Computed values

RPBE ΔSCF on r²SCAN+rVV10 geometries run on bare Ru(0001) surface, N atom (bonded to 2 C and Mo) of intact adsorbed Mo(NMe2)4, surface coverage 0.99 nm⁻² (remark: its lab check passed, but had no case like this; the hole is probably overscreened in this small cell; a charge-transfer final state, so the main line may lie higher) finished: nitrogen 1s electron binding energy below the Fermi level after calibration against a single experimental peak = 397.77 eV
PBEsol ΔSCF on r²SCAN+rVV10 geometries run on β-Si3N4(0001) with 6.0 NH2 and 6.0 NH per nm², N atom (in C4H15HfN4; bonded to 2 H and N; accepting an H bond from N) of the adsorbed product of the step N-Hf(NMe2)3* + N2H4 → N-Hf(NMe2)2(NHNH2)* + HNMe2 (earlier: Hf(NMe2)4 binds at N-H and loses NMe2 as HNMe2), coverage 0.67 per nm² (remark: its lab check passed, but had no case like this; the product may have lower forms) finished: N 1s XPS binding energy referred to the vacuum level of the surface before adsorption and calibrated to a single measured peak = 403.80 eV, EB(N 1s) − EB(substrate N 1s) = 3.25 eV
PBEsol ΔSCF on r²SCAN+rVV10 geometries run on (101) surface of α-cristobalite SiO2 with a single-silanol density of 4.9 nm⁻², N atom (in C8H20MoN3; bonded to 2 H and Mo; accepting an H bond from O) of the adsorbed product of the step O-Mo(NtBu)2(NMe2)* + NH3 → O-Mo(NtBu)2(NH2)* + HNMe2 (earlier: Mo(NtBu)2(NMe2)2 binds at O-H and loses NMe2 as HNMe2), surface coverage 0.61 nm⁻² (remark: its lab check passed, but had no case like this; the product may have lower forms) finished: N 1s XPS binding energy referred to the vacuum level of the surface before adsorption and calibrated to a single measured peak = 404.14 eV